DFT results

## cubic Nb₃Pt₂N (P4₁32, #213)
r2SCAN results
real part ε_1 of the complex permittivity for 633 nm light: 1.3
ε_2 at 633 nm: 25

## orthorhombic Sr₂LaAg₃ (Cmmm, #65)
r2SCAN results
real part ε_1 of the complex permittivity for 633 nm light: -3.0
ε_2 at 633 nm: 8.6